DFT results

Compound; Symmetry; System; Theory; Remark; Result; experiment
InScZnO4(11-20); R3m; film thickness 5.1 Å; PBEsol; -; electron affinity 3.63 eV; -
TiNb3Ru6Al2; P-3m1; -; PET-OMat-S (machine-learned potential); -; lowest optical phonon at the zone centre (negative if imaginary) 94.71 cm⁻¹; -
Hf4CN3; C2/m; -; r2SCAN; -; density of states within about 0.4 eV of the Fermi level 0.250 states/eV per atom; -
Sc2Al3InN6; Cm; -; vdW-DF-cx; -; "hole mass (harmonic mean over directions) 0.735 m_e; energy of mixing from Sc5InN6 and Al5InN6 in the C2/m structure 75.48 meV/atom"; -
W3MoGe2Si6; Imm2; -; PET-OMat-S (machine-learned potential); -; bulk modulus 200 GPa; -
TaNbO5; C2/m; neutral Nb_{Ta} center, 28 atoms per supercell; PBE; -; "calculated widest gap near the Fermi level 1.750 eV; calculated gap between filled and empty levels 1.750 eV"; -
2H-WSSe; -; two-dimensional crystal, 1L nanosheet; r2SCAN; -; electron effective mass 0.33 m_e; -
InGa3As3Sb(0 1 0); Cm; film thickness 4.2 Å; PBEsol; -; electron affinity 3.72 eV; -
Rb2NaFeF6; Fm-3m; Ba_{Rb} center, 1 of 8 replaced; PBE+U; -; "net spin moment of the cell 19 μB; largest spin moment on one atom 4.144 μB"; -
CdZnSSe; P3m1; -1.5% biaxial strain in the (0001) plane, indexed on the ordered cell; LDA; -; "lattice constant a 3.895 Å; lattice constant c 6.760 Å"; -
half-Heusler LiZnSb; -; Si_{Sb} center, 1 of 8 replaced; r2SCAN; doubtful; "net spin moment of the cell 0.400 μB; largest spin moment on one atom 0.024 μB"; -
Ru2Si(0 0 1); Pnma; film thickness 11.1 Å; PBE; doubtful: it includes the strain energy of another functional's geometry; surface energy 2.46 J/m2; -
monoclinic ZrO2(0 0 1); P2_1/c; film thickness 5.2 Å; PBE; -; ionization potential 7.05 eV; -
ordered CaSe0.75S0.25; Pm-3m; -; r2SCAN; -; bulk modulus 54 GPa; -
BaSrTiSnO6(1 0 0); I-4; film thickness 8.5 Å; PBEsol; -; ionization potential 6.05 eV; -
Sc3InGaN5; R3m; -; SevenNet-0 (machine-learned potential); -; formation energy -1.11 eV/atom; -
TiSnS4; Imma; -; r2SCAN; doubtful: it includes the strain energy of another functional's geometry; formation energy -0.94 eV/atom; -
TiSiGe(0 0 1); P2/c; film thickness 12.0 Å; PBEsol; -; "mean distance to the nearest neighbour 2.528 Å; distance between the film's outermost nuclei 11.15 Å; shortest distance between two atoms 2.452 Å"; -
Al2Cu; Immm; B substituting for Al, 1 in 18; PBEsol; -; substitution energy 1.26 eV; -
CoAg2Al5; P-3m1; -; PBE; -; "density of states within about 0.4 eV of the Fermi level 0.441 states/eV per atom; spin polarisation near the Fermi level -11.24 %; largest spin moment on one atom 0.652 μB"; -
Sc3S2N; Immm; -; r2SCAN; doubtful: it includes the strain energy of another functional's geometry; formation energy -2.06 eV/atom; -
SrZnNF; P4/nmm; -; PBEsol; -; "lattice constant a 3.654 Å; lattice constant c 8.345 Å; density 5.546 g/cm³; mean distance to the nearest neighbour 2.268 Å; shortest distance between two atoms 2.145 Å"; -
ordered Hf0.5Ti0.5N; P4/mmm; neutral V_{N} center (next to 4 Hf and 2 Ti), 32-atom cell, μ_i = μ_i(pure element); PET-OMat-S (machine-learned potential); -; formation energy 3.54 eV; -
wurtzite CdS(10-10); P6_3mc; film thickness 10.9 Å; PBE+D3; -; electron affinity 4.49 eV; CdS (P63mc): electron affinity = 4.5 eV (approximate value)
InAlO3(0 1 0); Cc; film thickness 9.2 Å; PBE; -; electron affinity 4.52 eV; -
PdNiGe2(1 0 0); Pmn2_1; film thickness 7.1 Å; LDA; doubtful: it includes the strain energy of another functional's geometry; surface energy 1.53 J/m2; -
PdTeSe; P3m1; -; PBEsol; -; volume 21.3 Å³/atom; -
ZrW3O8; P1; -; vdW-DF-cx; -; density of states within about 0.4 eV of the Fermi level 0.407 states/eV per atom; -
TiSi; Cmmm; (010) surface, 12.6 Å film; r2SCAN; -; density of states within about 0.2 eV of the Fermi level 0.631 states/eV per atom; -
SiO2; -; (110) thin film, ~11 Å thick, outermost O replaced by S; PBEsol; -; ionization potential 7.07 eV; -
ZnGeN2; R-3m; neutral V_{N} center, 28 atoms per supercell; r2SCAN; -; "calculated widest gap near the Fermi level 1.022 eV; calculated gap between filled and empty levels 0.000 eV"; undoped ZnGeN2 (Pna21): band gap = 3.4 eV (photoluminescence)
PtNiGeSi(0 1 0); P2_1/m; film thickness 7.1 Å; PBE; -; surface energy 1.41 J/m2; -